Computed values

## W(110) (clean surface), ordered monolayer of the carboxylic acid C11H5F17O2 (R-COOH → RCOO* + ½ H2, R = 1H,1H,2H,2H-perfluorodecyl), 3.54 molecules per square nanometre, with 1 in the computational cell
rev-vdW-DF2 results
remark: this kind of calculation missed its lab check; such tilts were far too large; a carboxylate has bent over, and binds through its carbon too
cant angle of the chains from the surface normal: 27 °

## Co(0001) (clean surface), ordered monolayer of the thiol C11H25NS (R-SH → RS* + ½ H2, R = 11-aminoundecyl), 3.81 molecules per square nanometre, with 1 in the computational cell
rev-vdW-DF2 results
remark: this kind of calculation missed its lab check; such tilts were far too large
cant angle of the chains from the surface normal: 49 °

## uncoated rutile-phase TiO2(110), ordered monolayer of the thiol C6H6S (R-SH → RS* + H*, R = phenyl, H* on a surface anion), 2.61 molecules per square nanometre, with 1 in the computational cell
rev-vdW-DF2 results
remark: this kind of calculation missed its lab check; sensitive to the slab's thickness; such tilts were far too large
cant angle of the chains from the surface normal: 54 °

## wurtzite ZnO, clean (10-10) surface, ordered monolayer of the carboxylic acid C9H18O2 (R-COOH → RCOO* + H*, R = octyl, H* on a surface anion), 2.98 molecules per square nanometre, with 1 in the computational cell
rev-vdW-DF2 results
remark: this kind of calculation missed its lab check; such tilts were far too large
cant angle of the chains from the surface normal: 56 °

## Al(111) (clean surface), ordered monolayer of the phosphonic acid C6H7O3P (R-PO(OH)2 → RPO3H* + ½ H2, R = phenyl), 3.63 molecules per square nanometre, with 1 in the computational cell
rev-vdW-DF2 results
remark: this kind of calculation missed its lab check; such tilts were far too large
cant angle of the chains from the surface normal: 36 °